Simulation summary

optB88-vdW//r2SCAN+rVV10 gives the reaction MoH(C5H5)2* + H2 → MoH2(C5H5)2* + H* (with that H on an atom that held the fragment, and then MoC10H12 leaves to the gas) on amorphous Ta2O5 surface with an OH density of 4.7 nm⁻² and chemisorbed O-MoH(C5H5)2* formed when MoCp2H2 reacts at O-H* and releases H2 (simulation cell cross-section 1.27 nm²) (remark: not checked against measurements; a lower path may exist; one patch of a glass that a learned potential made; the precursor's own reaction is doubtful; the slab has a lower form) an activation barrier (from the adsorbed state) of 1.12 eV and a transition-state energy (relative to the separated reactants) of 1.03 eV.

HSE06-D3(BJ)//r2SCAN+rVV10 predicts that the reaction N-H* + MoOCl4 → N-MoOCl3* + HCl on NH2- and H-passivated Si(100)-(2×1) with one of each on every dimer and the NH2 groups lined up on a single side of the row (simulation cell cross-section 1.18 nm²) (remark: r2SCAN+rVV10 missed its lab check on barriers; an electron probably moves on adsorption; the path was followed in a higher electronic state) has an activation barrier (from the adsorbed state) of 0.90 eV.